Calculated properties

| compound | symmetry | theory | result |
|---|---|---|---|
| Zr6CuZn | Pm-3 | r2SCAN meta-GGA | mean Bader atomic volume of zirconium 19.4 Å^3; mean Bader atomic volume of copper 23.0 Å^3; mean Bader atomic volume of zinc 23.2 Å^3 |
| TlGeClF6 | P1 | r2SCAN meta-GGA | mean Bader atomic volume of thallium 16.4 Å^3; mean Bader atomic volume of germanium 5.5 Å^3; mean Bader atomic volume of chlorine 26.5 Å^3; mean Bader atomic volume of fluorine 13.9 Å^3 |
| C12H8MnN6O5 | P-1 | r2SCAN+rVV10 | mean Bader atomic volume of manganese 10.2 Å^3; mean Bader atomic volume of carbon 8.5 Å^3; mean Bader atomic volume of oxygen 15.8 Å^3; mean Bader atomic volume of nitrogen 13.4 Å^3; mean Bader atomic volume of hydrogen 4.2 Å^3 |
| In2Ag2Te3Se | C2 | r2SCAN+rVV10 | mean Bader atomic volume of silver 25.1 Å^3; mean Bader atomic volume of indium 23.8 Å^3; mean Bader atomic volume of tellurium 41.3 Å^3; mean Bader atomic volume of selenium 33.5 Å^3 |
| Ga2InTlI4 | P2/m | r2SCAN+rVV10 | mean Bader atomic volume of thallium 33.0 Å^3; mean Bader atomic volume of indium 31.9 Å^3; mean Bader atomic volume of gallium 24.7 Å^3; mean Bader atomic volume of iodine 46.9 Å^3 |
| Cu3NbP4O16 | Pm | r2SCAN meta-GGA | mean Bader atomic volume of copper 10.5 Å^3; mean Bader atomic volume of niobium 9.7 Å^3; mean Bader atomic volume of phosphorus 2.8 Å^3; mean Bader atomic volume of oxygen 15.3 Å^3 |
| Mo3ThCs2O12 | Pnnm | r2SCAN meta-GGA | mean Bader atomic volume of cesium 37.5 Å^3; mean Bader atomic volume of thorium 17.2 Å^3; mean Bader atomic volume of molybdenum 10.6 Å^3; mean Bader atomic volume of oxygen 17.4 Å^3 |
| LaNi5Ge2 | Immm | r2SCAN meta-GGA | mean Bader atomic volume of lanthanum 20.0 Å^3; mean Bader atomic volume of nickel 13.2 Å^3; mean Bader atomic volume of germanium 15.1 Å^3 |
| RuCaO4 | I41/amd | r2SCAN meta-GGA | mean Bader atomic volume of calcium 11.6 Å^3; mean Bader atomic volume of ruthenium 12.5 Å^3; mean Bader atomic volume of oxygen 16.1 Å^3 |
| RhMg16La2 | R3m | r2SCAN meta-GGA | mean Bader atomic volume of lanthanum 30.0 Å^3; mean Bader atomic volume of magnesium 14.3 Å^3; mean Bader atomic volume of rhodium 47.0 Å^3 |
| Fe17Nd2N3 | R-3m | r2SCAN meta-GGA | mean Bader atomic volume of neodymium 17.8 Å^3; mean Bader atomic volume of iron 12.7 Å^3; mean Bader atomic volume of nitrogen 10.1 Å^3 |
| Pt3Rh2Ni3 | Immm | r2SCAN meta-GGA | mean Bader atomic volume of nickel 10.1 Å^3; mean Bader atomic volume of rhodium 13.8 Å^3; mean Bader atomic volume of platinum 16.4 Å^3 |